| Crystal | Symmetry | Case | Theory | Result |
|---|---|---|---|---|
| baddeleyite-type titanium dioxide | P2$_{1}$/c | tungsten dopant on a titanium site, 1 in 8 | r²SCAN | lattice constant a 4.830 Å; lattice constant b 4.888 Å; lattice constant c 5.046 Å; mean distance from the doped site to its 7 nearest neighbours 2.027 Å; change in volume per atom 0.910 % |
| Li2VF6 | P42/mnm | Pb substituting for Li, 1 in 8 | HSE | computed gap between filled and empty levels 0.000 eV; net spin moment of the cell 5 μB; largest spin moment on one atom 1.599 μB |
| Cu<sub>2</sub>Ge<sub>2</sub>Pr(100) | I4/mmm, tetragonal | thickness t = 4.1 Å | GGA-PBEsol | surface energy 1.43 J/m2 |
| Ca2CuAgTe2F2 | P-4m2 | - | GGA-PBEsol | energy of mixing from CaCuTeF and CaAgTeF in the P4/nmm structure 20.88 meV/atom |